Calculations on a substitutional S impurity at the O site in infinite-layer CaCuO2 (substituted fraction x = 1/16) with DFT (LDA) yield a mean density of states in a window of roughly ±0.4 eV centred on E_F of 0.234 states/eV per atom.

With DFT-PBEsol, we obtain for neutral antisite Si on the Au sublattice in palladium gold silicide Pd2AuSi4 (R-3m, no. 166) (supercell of 28 atoms) a mean density of states in a window of roughly ±0.4 eV centred on E_F of 0.311 states/eV per atom.

Calculations on the (11-20) surface plane of magnesium lutetium aluminum oxide MgLuAlO4 (R3m, no. 160) (film 8.4 angstroms in thickness) with DFT-r2SCAN yield a computed min. direct gap of 3.863 eV.

With rVV10, we obtain for a neutral vacancy on the Cu sublattice (4-fold site) in copper bismuth oxide Cu7BiO12 (Im-3, no. 204) (40 atoms per supercell, pure elements as reference) (remark: doubtful: it includes the strain energy of another functional's geometry) a formation energy E_f of 4.4 eV.

With r2SCAN-L, we obtain for neutral antisite Ti on the Al sublattice (next to 4 Al, 4 Nb and 4 Ti) in Ti-Nb-Ru-Al compound Ti2NbRuAl4 (Pmmm, no. 47) (32 atoms per supercell, pure elements as reference) (remark: doubtful: it includes the strain energy of another functional's geometry) a formation energy E_f of 0.6 eV.

With DFT-r2SCAN, we obtain for a substitutional Sb impurity at the Ti site in NiAs-type titanium(II) selenide (substituted fraction x = 1/18) (remark: doubtful: a label or description may not fit the structure that was computed) an average distance from the dopant site to its 6 nearest neighbors of 2.839 Å.

With DFT-HSE06, we obtain for a substitutional In impurity at the Mg site in Mg-Zr-Co compound MgZrCo4 (F-43m, no. 216) (substituted fraction x = 1/4) (remark: doubtful) a total spin magnetic moment of the cell of 25.12 μ_B.

Calculations on a substitutional Au impurity at the Fe site (next to 8 Fe) in gupeiite (triiron silicide) (substituted fraction x = 1/24) with DFT-PBEsol yield a mean density of states in a window of roughly ±0.4 eV centred on E_F of 0.879 states/eV per atom, a DOS spin polarization near E_F of 11.52 %, a total spin magnetic moment of the cell of 36.79 μ_B and a largest atomic spin magnetic moment of 2.527 μ_B.